binary-encounter-Bethe (BEB) theory on G0W0 levels//ωB97X-D3(BJ) run on gaseous AsH, name: arsenic monohydride (remark: not checked against measurements) finished: electron ionization (EI) cross-section peak energy = 52 eV
binary-encounter-Bethe (BEB) theory on G0W0 levels//ωB97X-D3(BJ) run on gaseous SiF2(OSiMe3), name: difluoro(trimethylsiloxo)silicon (remark: not checked against measurements) finished: electron ionization (EI) cross-section peak energy = 82 eV
binary-encounter-Bethe (BEB) theory on G0W0 levels//ωB97X-D3(BJ) run on gaseous InCl2(hmds), name: (bis(trimethylsilyl)amido)dichloroindium (remark: not checked against measurements) finished: electron ionization (EI) cross-section peak energy = 70 eV
binary-encounter-Bethe (BEB) theory on G0W0 levels//ωB97X-D3(BJ) run on gaseous Sr(C5Me5), name: (pentamethylcyclopentadienyl)strontium (remark: not checked against measurements) finished: electron ionization (EI) cross-section peak energy = 62 eV